Simulation summary

Within PBE, the (110) face of HfO4Sn (No. 109) (4.8 Å thick) is found to have an ionization potential (IP) of 7.78 eV.
Within PET-OMat-S (machine-learned potential), GeMoSi (No. 107) (remark: without LO-TO splitting) is found to have a top zone-centre optical mode of 336 1/cm.
Cs2GeI6Pb (No. 83) was studied in PET-MAD-S 1.6 (machine-learned potential), where its Θ_D (elastic) equals 123.8 K.
Within PBE, a thin film exposing the (010) face of Be3O4Zn (around 10 Å in thickness, indices relative to the ordered structure's axes, outermost O exchanged for S) is found to have a ⟨d_NN⟩ of 1.729 Å, a height difference Δz between the highest and lowest atoms of 10.25 Å and a distance from a substituted site to the nearest host atom in the film of 2.079 Å.
A thin film exposing the (001) face of MgO2Zn (~9 Å thick ({100} of the parent cubic lattice), outermost Zn replaced by Sn) was studied in vdW-DF2, where its electron affinity (EA) equals 2.66 eV.
Within r2SCAN, the (110) face of AsTa (No. 109) (6.1 Å thick) is found to have a surface energy σ of 1.96 J/m2.
The (010) face of O4SiSn (No. 14) (6.8 Å thick) was studied in PBEsol, where its surface energy σ equals 1.12 J/m2.
A neutral Sn vacancy in NiAs-type SnCu (P63/mmc) (32-atom cell) was studied in r2SCAN+D3(BJ)-ATM, where its N(E) within ~0.4 eV of E_F equals 0.320 states/eV per atom.
Si incorporated on the Sb sublattice (next to 1 B) in AlB2In3Sb6 (No. 3) (1-in-12 replacement) was studied in r2SCAN, where its ΔE_sub equals 0.60 eV.
LaLuO3 (No. 11) was studied in PBE, where its V/N equals 14.6 Å3/atom.
Within RPBE, a two-dimensional crystal of STeW (No. 12) (1-layer-thick film) is found to have an ionization potential (IP) of 4.56 eV.
Within PBEsol+D3, a neutral missing Al atom (site 2 of 2) in Al2As5Ga3 (No. 160) (pure-element reservoirs, 40-atom supercell) (remark: doubtful: it includes the strain energy of another functional's geometry) is found to have a ΔE_f of 3.83 eV.
AlAs2Ga2Sb (No. 156) was studied in PET-MAD-S 1.6 (machine-learned potential), where its V/N equals 24.8 Å3/atom.
Within r2SCAN, neutral antisite Li on the Ag sublattice in AgLiO (No. 111) (pure-element reservoirs, 24-atom supercell) (remark: doubtful: it includes the strain energy of another functional's geometry) is found to have a ΔE_f of -2.18 eV.
The (110) face of zinc-blende SZn (No. 216) (11.4 Å thick) was studied in PET-MAD-S 1.6 (machine-learned potential), where its surface energy σ equals 0.54 J/m2.
Within HSE03, the (11-20) surface of w-BN (P63mc) (5.1 Å film) is found to have a calculated band-gap energy of 5.10 eV. As measured, bulk BN (phase not stated) has a band gap of 6.4 eV (300 K, indirect).